Calculated properties

Formula & System & Method & Remark & Electronic reaction energy [eV] & Reaction free energy with each gas at 1 bar (200 °C) [eV] & Reaction free energy with each gas at 1 bar (300 °C) [eV] & Reaction free energy with each gas at 1 bar (400 °C) [eV] \\
\hline
reaction Ru(C6H6)(chd)(g) + 6 N2H4(g) → Ru(s) + 12 HCN(g) + 13 H2(g) & chd: 1,3-cyclohexadiene & r²SCAN+rVV10//rev-vdW-DF2 & this method missed its lab check, putting depositions too far uphill & 15.31 & -0.59 & -3.15 & -5.74 \\
reaction MoCp(CO)2(NO)(g) + 14/5 CH3OH(g) → Mo(s) + 3/5 CpH(g) + 29/5 HCHO(g) + HCN(g) & - & r²SCAN+rVV10//rev-vdW-DF2 & this method missed its lab check, putting depositions too far uphill & 5.76 & 2.62 & 2.08 & 1.54 \\
reaction Co(CH2CHCH2)(CO)3(g) + 2 SiH4(g) → CoSi2(s) + 3/4 CH3CHCH2(g) + 3/8 C2H4(g) + 3 CO(g) + 7/2 H2(g) & - & RPBE//rev-vdW-DF2 & this method missed its lab check, putting depositions too far uphill & 0.47 & -2.54 & -3.12 & -3.71 \\
reaction Rh(EtCp)(cod)(g) + 15 HCOOH(g) → Rh(s) + 30 CO(g) + 51/2 H2(g) & cod: 1,5-cyclooctadiene & optB88-vdW//rev-vdW-DF2 & this method missed its lab check, putting depositions too far uphill & 35.38 & 2.37 & -3.12 & -8.65 \\
reaction Ti(N(CH3)2)3Cp(g) + Al(CH3)3(g) → TiAl(s) + 15/4 C2H4(g) + 3 HCN(g) + 7/2 CH4(g) & - & optB88-vdW//rev-vdW-DF2 & this method missed its lab check, putting depositions too far uphill & 6.27 & 0.01 & -1.17 & -2.33 \\
reaction 3/4 WSi2(s) + WCl6(g) → 7/4 W(s) + 3/2 SiCl4(g) & - & optB88-vdW//rev-vdW-DF2 & this method missed its lab check, putting depositions too far uphill & -2.51 & -2.92 & -3.01 & -3.09 \\
reaction 2 Ru(chd)(CO)3(g) + Si3H8(g) → Ru2Si3(s) + 2 C6H6(g) + 6 CO(g) + 6 H2(g) & chd: 1,3-cyclohexadiene & optB88-vdW//rev-vdW-DF2 & this method missed its lab check, putting depositions too far uphill & 1.65 & -5.86 & -7.23 & -8.59 \\
reaction 6 RuSi(s) + Si3H8(g) → 3 Ru2Si3(s) + 4 H2(g) & - & rev-vdW-DF2 & not checked against measurements & -2.63 & -3.98 & -4.23 & -4.49 \\